Compound; Space group; Case; Theory; Remark; Substitution energy E_sub [eV]
S₄VZr; P-6m2; substitutional As impurity at the S site (As_{S}) (next to 3 Zr), +1% biaxial strain in the (0001) plane, 1/16 doping; LDA; doubtful: it includes the strain energy of another functional's geometry; 2.51
zinc-blende Si₀.₅Ge₀.₅; F-43m; substitutional Sb impurity at the Si site (SbSi), 1-in-27 replacement; MACE-MPA-0 (machine-learned potential); -; 0.27
orthorhombic tridymite (silica); C222₁; substitutional Al impurity at the Si site (AlSi), 1-in-12 replacement; PET-OMat-S (machine-learned potential); -; 1.74
AsBr₂RbSn₂; P-6m2; substitutional Cl impurity at the Br site (ClBr), 1-in-8 replacement; PBE; -; -0.27